In3P2As in No. 139, Pb atom occupying an In lattice site (next to 4 As and 2 P), 16.7% Pb by WC => density of states within about 0.4 eV of the Fermi level 0.497 states/eV per atom
Y3LuO6 in R3 by DFT (PBEsol) => density 6.352 g/cm³, mean distance to the nearest neighbour 2.203 Å, lattice constant a 5.718 Å, lattice constant c 14.89 Å, mean distance from Y to its 6 nearest neighbours 2.279 Å, mean distance from Lu to its 6 nearest neighbours 2.234 Å